Simulation summary

An O atom (bonded to 2 In and 1 Ga; 3.71 Å from the defect) at interstitial H (charge +1; as a hydroxyl; nearest metals Zn at 2.4 Å, In at 2.7 Å, Zn at 2.9 Å, Ga at 3.0 Å and Zn at 3.0 Å) in InGaZnO₄ (amorphous, quench rate = 3 K/ps) was studied in r²SCAN (remark: such values missed their lab check; a learned potential made the glass; includes a lasting rearrangement of the glass), where its oxygen-17 quadrupolar coupling C_Q equals 5.01 MHz and its asymmetry parameter of the nuclear quadrupole interaction equals 0.17.
the overall reaction Ru(PF₃)₅(g) + 10 NH₃(g) → Ru(s) + 5 N₂(g) + 5 PH₃(g) + 15 HF(g) was studied in optB88-vdW//rev-vdW-DF2 (remark: this method missed its lab check, putting depositions too far uphill), where its electronic energy of reaction equals 17.75 eV, its reaction free energy at 200 °C with each gas at 1 bar equals 5.80 eV, its reaction free energy at 300 °C with each gas at 1 bar equals 3.75 eV and its reaction free energy at 400 °C with each gas at 1 bar equals 1.69 eV.
Within HSE06//r²SCAN+rVV10, the removal of one surface atom as SiF4(g) on α-cristobalite SiO₂(101) slab with 4.9 surface F per nm² plus 2 F in place of each of 1.2 O per nm² (1.63 nm² cell) (remark: not checked against measurements; an upper bound) is found to have an energy of removal at the most favourable site found, using surface ligands where any are needed of 1.80 eV.
H₃PO₄ attack on SiH₂(OH)–OSiH₃ (molecular model of hydridosilsesquioxane) in water with cleavage of the Si–O bond (3 further explicit waters, etchant at 1 mol/L, associative path) was studied in LC-ωPBE-D3(BJ)/SMD//B3LYP-D4 (remark: this method missed its lab check), where its Gibbs free energy of association of the separated reactants into the reactant complex at 25 °C equals 21.9 kJ/mol, its activation free energy from the separated reactants to the first transition state (Si–O bond formation) at 25 °C equals 66.2 kJ/mol, its ΔG(INT) vs. separated reactants (adduct, 25 °C) equals 60.4 kJ/mol, its ΔG(TS2, Si–O cleavage + H transfer) vs. separated reactants at 25 °C equals 59.5 kJ/mol and its relative Gibbs energy of the post-reaction complex (25 °C, separated reactants as zero) equals 35.3 kJ/mol.
A free-standing 1.07 nm thick (111) film of NiAl (Pm-3m) (13 atomic layers, both faces Al-terminated, with 7.1 H atoms/nm² adsorbed in an ordered layer on the top face, 300 K, current along [10-1]) was studied in RPBE on rescaled r²SCAN geometries (remark: not checked against measurements), where its ballistic conductance divided by width (Gb/W) equals 10.8 G₀/nm, its area-specific ballistic conductance G_bal/A equals 0.763 ×10¹⁵ S/m², its ballistic conductance per unit area normalised by its bulk value equals 0.765, its conductivity normalised by its bulk value at the same constant τ equals 0.587 and its ballistic conductance ratio G/G_clean (same crystallographic direction) equals 1.09.
Within HSE, As on O's site in β-Ga2O3 (C2/m) (on the 4i site with 3 Ga neighbours at a mean 1.87 Å) is found to have an As–O nearest-neighbour bond length for charge +5 of 1.78 Å, a displacement of As from the lattice site in charge state +5 of 1.50 Å, an As–O nearest-neighbour bond length for charge +1 of 1.92 Å, a displacement of As from the lattice site in charge state +1 of 0.44 Å, an As–Ga nearest-neighbour bond length for charge -1 of 2.23 Å and a displacement of As from the lattice site in charge state -1 of 0.62 Å.
a shorted capacitor of wurtzite ZnO (0001) between Ta-ended TaN(111) electrodes (8 cation planes thick, rock-salt TaN strained to fit the film, single domain, at the interface that the polarization points toward) was studied in r²SCAN+rVV10 (remark: not checked against measurements; an interface reacted; the film reconstructed here), where its interfacial separation (outermost film cations to first electrode plane) equals 3.18 Å, its buckling of the first electrode layer equals 0.00 Å, its net Bader charge on the half of the electrode adjacent to the interface equals 12.14 e/nm², its average Bader charge of the film's outermost O atoms equals -1.35 e and its maximum protrusion of film oxygen beyond the film's outermost cations equals 2.05 Å.
the gas-phase reaction [AlMeCl2]2 → 2 AlMeCl2 was studied in a collision-limit estimate on PBE0-D3(BJ) (remark: not checked against measurements), where its log10(k∞,max/s⁻¹) at 200 °C equals 4.0, its log10(k∞,max/s⁻¹) at 300 °C equals 6.5 and its log10(k∞,max/s⁻¹) at 400 °C equals 8.3.
the gas-phase ion-pair formation e⁻ + AlMe2(vinyl) → AlMe(vinyl)⁺ + CH3⁻ + e⁻ was studied in r²SCAN-D4//ωB97X-D3(BJ) (remark: not checked against measurements), where its thermochemical threshold at 0 K equals 9.73 eV.
Within transition-state theory on ωB97M-V//r²SCAN+rVV10, the reaction OctSH → C8H17S* + H* (by S-H scission, opening one of the surface's Si-N bonds; OctSH = 1-octanethiol) on amorphous Si3N4 with 4.3 NH2 and 4.3 NH per nm² (2.33 nm² cell, gas at 10 Pa) (remark: r2SCAN+rVV10 missed its lab check on sticking probabilities; its edge-sharing tetrahedra may be unusually reactive; one patch of a glass that a learned potential made; the slab has a lower form; with estimated vibrations) is found to have a base-10 logarithm of the unimolecular rate constant from the adsorbed state in s⁻¹ at 250 °C of 0.7.
Within optB88-vdW//rev-vdW-DF2, Al(CH₃)₃F* + TaF₄* -> Al(CH₃)₂F* + Ta(CH₃)F₄* on Al-terminated Al₃Ta (110) (remark: the same calculation in rev-vdW-DF2 missed its lab check; the saddle is only one stage's, and another may be higher; DFT didn't follow the whole path) is found to have an ETS − EIS, with the reactants adsorbed separately as the initial state of 0.47 eV.
Within HSE06+rVV10 on r²SCAN+rVV10 geometries, one Nb atom on free-standing pristine monolayer 1H-MoTe2 (where it lands, in a periodic sheet of 63 atoms) is found to have an E_HOMO vs. vacuum level on the side with the atom of -4.25 eV and an absolute LUMO level on the vacuum scale, atom side of -3.49 eV.
Within r²SCAN-D4/SMD//B3LYP-D4, the aqueous cleavage of the B-O bond of [B(OH)2F-OSiH3]⁻ (a cluster model of borosilicate glass) by water (helped by H3PO4) (3 further explicit waters, etchant at 1 mol/L, dissociative path) (remark: this method missed its lab check) is found to have a largest free energy barrier at 25 °C measured from the reactants or any preceding minimum of 26.7 kJ/mol and a log10 of the per-bond transition state theory rate in s⁻¹ at 25 °C in 1 M etchant of 8.1.
Within r²SCAN with semicore states, an O atom (bonded to 1 In, 2 Ga and 1 Zn at 1.91 to 2.14 Å) in a-In–Ga–Zn–O with cation ratio In:Ga:Zn = 4:1:1 (defect-free, quenched sample 4) (remark: such values missed their lab check; a learned potential made the glass) is found to have an oxygen-17 quadrupolar coupling C_Q of 1.74 MHz.
the gas-phase reaction Sr(dmap)2 → Sr(dmap) + dmap (dmap: 1-dimethylamino-2-propoxo) was studied in a collision-limit estimate on CCSD(T)//PBE0-D3(BJ) (remark: not checked against measurements), where its log10(k∞,max/s⁻¹) at 200 °C equals -28.7, its log10(k∞,max/s⁻¹) at 300 °C equals -19.9 and its log10(k∞,max/s⁻¹) at 400 °C equals -13.7.
Within HSE, a Cl–O defect pair (Cl_C–Oᵢ) in 4H-SiC (4H polytype, charge 0, spin 1/2, on the quasi-cubic site of C, about Cs symmetry, nucleus: Si with 4 C at 1.90 to 1.91 Å, 3.38 Å from the atom with the most spin) (remark: the isotropic part lacks core polarization) is found to have an eigenvalue of A(²⁹Si) closest to zero of -51.0 MHz, an intermediate-magnitude principal value of the ²⁹Si hyperfine tensor of -51.4 MHz and a largest-magnitude principal value of the ²⁹Si hyperfine tensor of -58.2 MHz.
Within one-shot HSE06 on r²SCAN+rVV10 orbitals and geometries, a free-standing (-101) film of 8 cation layers cut from monoclinic (P21/c) HfO2 (with 1 H2O taken up on each face per 35 Å² cell) (remark: not checked against measurements; sensitive to the arrangement of H; the k-mesh can miss a band edge) is found to have an ionization energy averaged over both surfaces of 7.74 eV, a mean electron affinity of the two faces of 1.83 eV and a theoretical band gap Eg (counting any surface states) of 5.90 eV.
Within ωB97M-V/C-PCM//B3LYP-D4, the aqueous cleavage of the Ge-O bond of Ge(OH)3-OSiH3 (a cluster model of SiGe's oxide) by NH2OH (by its O) (3 further explicit waters, etchant at 1 mol/L, associative path) (remark: this method missed its lab check) is found to have a Gibbs free energy of association of the separated reactants into the reactant complex at 25 °C of 25.2 kJ/mol, an activation free energy from the separated reactants to the first transition state (Ge–O bond formation) at 25 °C of 39.1 kJ/mol, a ΔG(INT) vs. separated reactants (adduct, 25 °C) of 9.8 kJ/mol, a ΔG(TS2, Ge–O cleavage + H transfer) vs. separated reactants at 25 °C of 67.2 kJ/mol and a relative Gibbs energy of the post-reaction complex (25 °C, separated reactants as zero) of 30.9 kJ/mol.
Within HSE06 on r²SCAN geometries, an O atom (bonded to 4 Zn; 3.57 Å from the defect) (the lower in coupling of 2 such) at an O vacancy (charge 0; the missing O was bonded to 4 Zn; nearest metals Zn at 1.5 Å, Zn at 1.7 Å, Zn at 2.0 Å, Zn at 2.1 Å and Zn at 2.8 Å) in Ga-Zn-O in the amorphous phase (Ga:Zn at. ratio 1:5) (remark: such values missed their lab check; a learned potential made the glass) is found to have an oxygen-17 quadrupolar coupling C_Q of -1.39 MHz.
Within r²SCAN+rVV10, Y- and Ta-codoped o-Hf₀.₅Zr₀.₅O₂ (Pca2₁), Y at 6.25% and Ta at 6.25% of the cation sublattice (stress-free, one quasi-random Hf14Zr14Y2Ta2O64 cell, single domain, axis 1 the long one and 3 along the polarization as counted from fluorite) (remark: not checked against measurements) is found to have an elastic constant C11 of 380 GPa, an elastic constant C22 of 396 GPa, an elastic constant C33 of 381 GPa, an elastic constant C23 of 129 GPa, an elastic constant C13 of 113 GPa and an elastic constant C12 of 149 GPa.
Interstitial H next to interstitial H in wurtzite AlN (P63mc) (charge -1, spin 1/2, about C3v symmetry, nucleus: Al with 4 N at 1.87 to 1.90 Å and 1 H at 2.00 Å, 2.0 Å from the atom with the most spin, mean of 3 alike) was studied in DD-PBE0 on HSE06 geometries (remark: this charge is never the stable one; the isotropic part lacks core polarization), where its ²⁷Al isotropic hyperfine coupling constant equals -9.60 MHz and its axial part b of the aluminum-27 hyperfine interaction (A∥ = A_iso + 2b) equals 1.09 MHz.
Al₃Os₂ (I4/mmm) was studied in r²SCAN + spin-orbit coupling (remark: not checked against measurements), where its ballistic conductance per unit area across the (001) plane equals 0.211 ×10¹⁵ S/m², its ballistic conductance per unit area across the (100) plane equals 0.547 ×10¹⁵ S/m², its ballistic conductance per unit area across the (110) plane equals 0.542 ×10¹⁵ S/m², its ballistic conductance per unit area across the (101) plane equals 0.536 ×10¹⁵ S/m², its ballistic conductance per unit area across the (111) plane equals 0.538 ×10¹⁵ S/m² and its mean ballistic G/A, averaged over all planes equals 0.460 ×10¹⁵ S/m².
Within scalar-relativistic Hartree-Fock, an isolated pair of neutral Al and Bi atoms (lowest electronic state found, head-on collision, by centre-of-mass energy) (remark: not checked against measurements; lacks spin-orbit coupling, which matters here) is found to have a r_min at 1 eV of 2.181 Å, a r_min at 3 eV of 1.992 Å, a r_min at 10 eV of 1.694 Å, a r_min at 30 eV of 1.390 Å and a r_min at 100 eV of 1.079 Å.
Within r²SCAN+rVV10, the ligand transfer F* + Hhfac → hfac* + HF, which hands hfac to a top Al atom (originally bonded to 3 O and 3 F) on fluorine-passivated α-Al₂O₃(0001) with 15.3 fluorine atoms per nm² (1.37 nm² cell) is found to have a zero-point energy contribution to the adsorption energy prior to reaction of 0 eV.